{"compound": "(101̄0) facet of LaCl₃", "system": "reaction La(THF)2* + 3 Cl* → La vacancy + LaCl3(THF)2(g) at a top La atom (originally bonded to 8 Cl), surface area of 1.96 nm² per cell", "method": "rev-vdW-DF2//r²SCAN+rVV10", "remark": "not checked against measurements; a state may be metastable", "E_des of the etch product [eV]": 3.84}
{"compound": "NiCl₂(101̄4) with one added NiCl₂ unit", "system": "reaction NiH* + Cl* → NiHCl(g) at the added Ni atom (originally bonded to 4 Cl), surface area of 1.44 nm² per cell", "method": "r²SCAN+rVV10", "remark": "not checked against measurements; another spin state is close in energy", "E_des of the etch product [eV]": 1.66}
{"compound": "α-AlF₃ (112̄0)", "system": "reaction AlI3* → Al vacancy + AlI3(g) at a top Al atom (originally bonded to 5 F), surface area of 1.39 nm² per cell", "method": "RPBE//r²SCAN+rVV10", "remark": "not checked against measurements; a state may be metastable", "E_des of the etch product [eV]": -0.15}
{"compound": "(001) facet of SnF₄", "system": "reaction Sn(acnac)* + 3 F* → Sn vacancy + SnF3(acnac)(g) (acnac = 4-iminopent-2-en-2-olate) at a top Sn atom (originally bonded to 6 F), surface area of 1.65 nm² per cell", "method": "RPBE//r²SCAN+rVV10", "remark": "not checked against measurements", "E_des of the etch product [eV]": 1.20}
{"compound": "(101̄4) facet of MnCl₂", "system": "reaction Mn(acnac)* + Cl* → Mn vacancy + MnCl(acnac)(g) (acnac = 4-iminopent-2-en-2-olate) at a top Mn atom (originally bonded to 5 Cl), surface area of 1.58 nm² per cell", "method": "ωB97M-V//r²SCAN+rVV10", "remark": "not checked against measurements", "E_des of the etch product [eV]": 2.76}
{"compound": "m-ZrO₂(1̄11) fluorinated to 18.0 F per nm²", "system": "reaction Zr(tfac)* + 3 F* → Zr vacancy + ZrF3(tfac)(g) (tfac = trifluoroacetylacetonate) at a top Zr atom (originally bonded to 6 F; already out on the surface, 6.4 Å from its lattice site), restructured surface, 1.33 nm² supercell", "method": "HSE06-D3(BJ)//r²SCAN+rVV10", "remark": "not checked against measurements; the surface has many rebuilt forms, and lower ones may exist; the surface is metastable, as it has a lower form", "E_des of the etch product [eV]": 3.34}
{"compound": "(110) facet of CuCl", "system": "reaction CuI* → Cu vacancy + CuI(g) at a top Cu atom (originally bonded to 3 Cl), surface area of 1.60 nm² per cell", "method": "RPBE//r²SCAN+rVV10", "remark": "not checked against measurements; the whole slab distorted, so it may not be the real surface", "E_des of the etch product [eV]": 1.63}
{"compound": "GaF₃(011̄2) with one added GaF₃ unit", "system": "reaction Ga(NMe2)2* + F* → GaF(NMe2)2(g) at the added Ga atom (originally bonded to 6 F), surface area of 2.01 nm² per cell", "method": "ωB97M-V//r²SCAN+rVV10", "remark": "not checked against measurements; a state may be metastable", "E_des of the etch product [eV]": 4.29}